First-principles data

According to r2SCAN meta-GGA, La2C2I [C2/c] has an electrical resistivity of a square nanowire 8 nm wide at 300 K (r2SCAN) of 42.6 μΩ·cm.

According to r2SCAN meta-GGA, MgRh3Al2 [P-3m1] has an electrical resistivity of a square nanowire 8 nm wide at 300 K (r2SCAN) of 18.6 μΩ·cm.

According to r2SCAN meta-GGA, Li2YSn [Fm-3m] has an electrical resistivity of a square nanowire 8 nm wide at 300 K (r2SCAN) of 49.8 μΩ·cm.

At the r2SCAN meta-GGA level, CaAg [Cmcm] shows an electrical resistivity of a square nanowire 8 nm wide at 300 K (r2SCAN) of 16.2 μΩ·cm.

According to r2SCAN meta-GGA, CaNi2Si2 [I4/mmm] has an electrical resistivity of a square nanowire 8 nm wide at 300 K (r2SCAN) of 22.0 μΩ·cm.

According to r2SCAN meta-GGA, YbNi2P2 [I4/mmm] has an electrical resistivity of a square nanowire 8 nm wide at 300 K (r2SCAN) of 17.5 μΩ·cm.

According to r2SCAN meta-GGA, La3SnN [Pm-3m] has an electrical resistivity of a square nanowire 8 nm wide at 300 K (r2SCAN) of 56.7 μΩ·cm.

According to r2SCAN meta-GGA, ScCo2B2 [I4/mmm] has an electrical resistivity of a square nanowire 8 nm wide at 300 K (r2SCAN) of 17.4 μΩ·cm.

According to r2SCAN meta-GGA, ScHfOsIr [F-43m] has an electrical resistivity of a square nanowire 8 nm wide at 300 K (r2SCAN) of 69.4 μΩ·cm.

At the r2SCAN meta-GGA level, LuThB4 [P6/mmm] shows an electrical resistivity of a square nanowire 8 nm wide at 300 K (r2SCAN) of 40.0 μΩ·cm.

At the r2SCAN meta-GGA level, cubic lanthanum dihydride shows an electrical resistivity of a square nanowire 8 nm wide at 300 K (r2SCAN) of 37.2 μΩ·cm.

According to r2SCAN meta-GGA, Mg2RhPt [Fm-3m] has an electrical resistivity of a square nanowire 8 nm wide at 300 K (r2SCAN) of 16.8 μΩ·cm.

According to r2SCAN meta-GGA, delafossite palladium cobalt oxide has an electrical resistivity of a square nanowire 8 nm wide at 300 K (r2SCAN) of 8.5 μΩ·cm.

According to r2SCAN meta-GGA, LiRhIn2 [Fm-3m] has an electrical resistivity of a square nanowire 8 nm wide at 300 K (r2SCAN) of 20.5 μΩ·cm.

At the r2SCAN meta-GGA level, TiNbAl [P63/mmc] shows an electrical resistivity of a square nanowire 8 nm wide at 300 K (r2SCAN) of 35.0 μΩ·cm.

According to r2SCAN meta-GGA, HfTi2B4 [Immm] has an electrical resistivity of a square nanowire 8 nm wide at 300 K (r2SCAN) of 15.8 μΩ·cm.